At the rVV10 level, a Nb-for-As substitution (Nb_{As}) (3-fold site) in As2 Se3 (space group C2/m) (1 in 12) (remark: doubtful: the moment doesn't fit the electron count, so bands are partly filled on this k-mesh) shows a calculated widest gap near the Fermi level of 0.469 eV and a calculated gap between filled and empty levels of 0.000 eV. Experimentally, undoped As2 Se3 (amorphous) has an optical gap of 1.8 eV (bulk glass).
At the rVV10 level, an As-for-S substitution (As_{S}) in S1 Se1 Si1 (space group P-1) (1 in 12) shows a calculated widest gap near the Fermi level of 1.294 eV and a calculated gap between filled and empty levels of 0.475 eV.